Computed values

transition-state theory on r²SCAN+rVV10 (no better than guessing on published processes) run on bare W(110) versus amorphous Si3N4 with 4.3 NH2 and 4.3 NH per nm², initial uptake of Mo(CO)6 after the inhibitor isopropanol (100 Pa; a layer with a one-molecule gap in each cell wherever it stays), precursor at 10 Pa (remark: this method missed its lab check on sticking probabilities; first steps on ideal surfaces, not a film's selectivity; one patch of a glass that a learned potential made; the slab has a lower form; this approach missed its lab check on selectivity; uptake on Si3N4 is rough; uptake on W(110) is rough) finished: log10 of the W(110)/Si₃N₄ uptake rate ratio at 150 °C = 2.1, log10 of the W(110)/Si₃N₄ uptake rate ratio at 250 °C = 1.3, log10 of the W(110)/Si₃N₄ uptake rate ratio at 350 °C = 0.8
RPBE ΔSCF on r²SCAN+rVV10 geometries run on O-precovered Ru(0001) (0.25 ML, hcp sites, 2×2), surface O atom (bonded to 3 Ru, and to Si of the adsorbate; 0.2 Å above the adsorbate-free surface's top heavy atom) beside reacted SiH(NMe2)3 (split into C6H18N3Si (on O) and H (on Ru)), surface concentration Γ = 0.99 nm⁻² (remark: its lab check passed, but had no case like this; other products may be lower) finished: O 1s XPS peak position on a Fermi-referenced binding-energy scale calibrated with one measured line = 531.31 eV
transition-state theory on optB88-vdW//r²SCAN+rVV10 run on amorphous HfO2 with 6.7 OH per nm², reaction O-H* + Hf(MeCp)2Me(OMe) → O-Hf(MeCp)2Me* + MeOH (Hf(MeCp)2Me(OMe) = methoxo(methyl)bis(methylcyclopentadienyl)hafnium) at a full inhibitor layer of bis(dimethylamino)dimethylsilane (bound by SiMe2(NMe2)2 + H* → SiC4H12N* + C2H7N; 1.7 per nm²), 1.19 nm² cell, gas at 10 Pa (remark: not checked against measurements; a surface atom is drawn up, over an unknown barrier; from a constrained structure, not a true saddle; one patch of a glass that a learned potential made; with estimated vibrations) finished: Arrhenius activation energy for reaction from the adsorbed state (250 °C) = 1.86 eV, log10 of the surface reaction rate constant relative to the adsorbed state, k in s⁻¹, T = 250 °C = -7.1, lg of the reactive collision probability at the surface at 250 °C = -17.6
LAK on r²SCAN geometries run on amorphous In-Ga-Zn-O (In:Ga:Zn = 1:3:2), Ga atom (neighbours O at 1.89, 1.90, 1.98 and 2.08 Å; H at 1.83 Å; nearest metal Zn at 2.87 Å; 1.76 Å from the defect) at an O vacancy holding one H (charge -1; as H on metal; the missing O was bonded to 2 In and 1 Ga; nearest metals Ga at 1.8 Å, In at 1.8 Å, In at 2.0 Å, Ga at 3.2 Å and Ga at 3.2 Å) (remark: such values missed their lab check; a learned potential made the glass; it may ionize in a larger cell; metals trap two of the electrons, and in HSE06 such forms are almost never as stable as charge +1) finished: gallium-71 quadrupolar coupling C_Q = -12.3 MHz, quadrupolar asymmetry parameter η_Q = 0.75
LAK on r²SCAN geometries run on glassy In₂O₃, In atom (bonded to 6 O; 3.76 Å from the defect) at an O vacancy holding one H (charge +1; as H on metal; the missing O was bonded to 4 In; nearest metals In at 1.9 Å, In at 2.2 Å, In at 2.3 Å, In at 2.5 Å and In at 3.7 Å) (remark: such values missed their lab check, which had only other elements; a learned potential made the glass) finished: ¹¹⁵In quadrupolar coupling constant C_Q = 148 MHz
r²SCAN-D4/SMD//B3LYP-D4 run on process NH₃ + Ge(OH)₂(SiH₃)₂ → Ge(OH)₂(NH₂)(SiH₃) + SiH₄ in the aqueous phase, 1 M undissociated species in pure water, implicit solvent only (remark: checked against only a few measurements) finished: G(products) − G(reactants) at 25 °C = -9.4 kJ mol⁻¹
PBEsol ΔSCF on r²SCAN+rVV10 geometries run on bare Rh(111), O atom (in MoO2; bonded to Mo) of the adsorbed product of the step MoO2Cl* → MoO2* + Cl* (earlier: MoO2Cl2 dissociates at its bond to Cl), coverage 1.01 per nm² (remark: its lab check passed, but had no case like this; the product may have lower forms) finished: O 1s XPS peak position on a Fermi-referenced binding-energy scale calibrated with one measured line = 529.16 eV
transition-state theory on ωB97M-V//r²SCAN+rVV10 run on amorphous Si₃N₄, surface groups: 4.3 NH₂/nm² + 4.3 NH/nm², reaction [C6H4N3]* + Mo(CO)6 → [C6H4N3]Mo(CO)5* + CO at a full inhibitor layer of benzotriazole (bound by benzotriazole + NH2* → C6H4N3* + NH3; 3.4 per nm²), 1.16 nm² supercell, gas pressure 10 Pa (remark: not checked against measurements; its edge-sharing tetrahedra may be unusually reactive; one patch of a glass that a learned potential made; other bonds change too; the slab has a lower form; with estimated vibrations) finished: Arrhenius activation energy for reaction from the adsorbed state (250 °C) = 1.62 eV, log10 of the surface reaction rate constant relative to the adsorbed state, k in s⁻¹, T = 250 °C = -3.3, log10 of the reverse rate constant in s⁻¹ at 250 °C = 7.1, lg of the reactive collision probability at the surface at 250 °C = -14.1